First-principles data

Within r2SCAN+rVV10, an isolated slab with 8 metal-atom layers built from bulk ferroelectric Pca21 HfO<sub>2</sub> in the (101) orientation (polar axis c, 1×2 cell, with 1 × (F⁻ added on the positive face and O replaced by F on the negative face) per 73 Å² cell) (remark: not checked against measurements; rough) is found to have an energy of an S = 1 state with respect to the S = 0 state of 4.3 eV.
Within r2SCAN+rVV10, a vacuum-separated ZrO<sub>2</sub> (101) slab containing 2 cation planes and constructed from the tetragonal structure (space group P42/nmc) (indexed on a 3.6 × 3.6 × 5.2 Å cell, with 4 H2O taken up on each face per 45 Å² cell) (remark: not checked against measurements; rough) is found to have an energy of an S = 1 state with respect to the S = 0 state of 5.3 eV.